First-principles data

binary-encounter-Bethe (BEB) theory on Hartree-Fock orbitals with an ωB97M-V threshold gives gaseous PH2(OMe) (name: methoxyphosphine) (remark: not checked against measurements) a 100 eV total electron ionisation (EI) cross-section of 7.94 Å², a 200 eV total electron ionisation (EI) cross-section of 6.32 Å², a 500 eV total electron ionisation (EI) cross-section of 3.72 Å² and a 1000 eV total electron ionisation (EI) cross-section of 2.25 Å². r²SCAN gives the (Li_Zn–H_i) defect complex in zincite (zinc oxide) (0 charge state, C_3v configuration) a H–O bond length at the defect of 0.966 Å, a H...O separation between the hydrogen of the defect and the closest acceptor it points towards of 2.588 Å, a mean Li–O distance (defect Li to 3 O neighbours) of 1.873 Å and a net integrated spin magnetization of 0 μ_B. r²SCAN predicts that SnO2 (P42/mnm) with Ge on 3.12% of the Sn sites (8.6×10²⁰ cm⁻³) (periodic array of neutral dopants, at the undoped r2SCAN lattice, no spin-orbit coupling) (remark: not checked against measurements) has a VBM shift upon doping, with host-core alignment of 0.043 eV, a Bloch character retained by the valence band edge of 97 %, a Ge share of the VB edge of 0.0 %, a dopant-induced CB edge shift (host-core reference) of -0.061 eV, a Bloch spectral weight of the CB edge of 99 % and an atom-projected weight of Ge at the conduction band edge EC of 2.3 %. r²SCAN predicts that the anti-phase boundary on the (112) plane in cubic gallium nitride (F-43m) (laterally translated relative to the ideal structure, mean value for the two inequivalent boundaries) (remark: not checked against measurements; the two boundaries charge each other, so it depends on their spacing) has a planar fault energy of 4050 mJ/m². HSE06 on r2SCAN geometries predicts that an O atom (bonded to 3 In and 1 Ga; 3.88 Å from the defect) at interstitial H (charge -1; as H on metal; nearest metals In at 1.9 Å, In at 1.9 Å, Ga at 2.5 Å, Ga at 2.6 Å and In at 3.2 Å) in non-crystalline In-Ga oxide of metal composition In:Ga = 2:1 (remark: such values missed their lab check; a learned potential made the glass; usually not the lowest form at this charge; includes a lasting rearrangement of the glass) has a C_Q(¹⁷O) of 2.82 MHz. ωB97M(2)//PBE0-D3(BJ) predicts that the gas-phase reaction Sn(NH2)2 → Sn(NH2) + NH2 (remark: not checked against measurements) has a ΔH_diss(298 K) of the bond of 322.0 kJ mol⁻¹. r2SCAN+rVV10 predicts that the reaction O-H* + Hf(NMe2)4 → O-Hf(NMe2)3* + HNMe2 (Hf(NMe2)4 = tetrakis(dimethylamido)hafnium) at a full inhibitor layer of ethanol (bound by EtOH + OH* → C2H5O* + H2O; 3.4 per nm²) on amorphous MoO3 with 4.1 OH/nm² (model of the native oxide on Mo) (1.46 nm² surface unit cell) (remark: not checked against measurements; a structure isn't fully relaxed; may be too low, as electrons probably enter the slab's coarsely sampled conduction band; one patch of a glass that a learned potential made) has a reaction energy from the separated reactants to the adsorbed products of -2.79 eV. HSE06 on r2SCAN geometries predicts that an In atom (bonded to 6 O at 2.14 to 2.37 Å) in amorphous phase of In-Ga-Zn-O with 2:2:1 cation stoichiometry (melt-quench model no. 7, without defects) (remark: such values missed their lab check, which had only other elements; a learned potential made the glass) has a C_Q (e²qQ/h) of ¹¹⁵In of -141 MHz.